DFT results

Task: estimate the HSE06 on r²SCAN geometries result for heavily beryllium-doped BAs (F-43m, 2.3×10²¹ dopant atoms/cm³ on 6.25% of the boron sites) (regularly spaced neutral dopants, constrained to the pristine r2SCAN cell, no SO coupling) (remark: this method missed its lab check).
Answer: hole effective mass from the plasma frequency 0.379 m_0 and unscreened free-carrier plasma energy 2.88 eV